Compound, Case, Theory, "ε⊥^S (static, E ⊥ c)", Static dielectric constant along c at fixed strain
wurtzite-type Al₀.₈₃Sc₀.₁₇N with gadolinium substituted on 12.5% of the cation sites, "cell and ions relaxed to zero stress, single Al₃₄Sc₈Gd₆N₄₈ SQS cell", DFT (LDA), 10.14, 13.53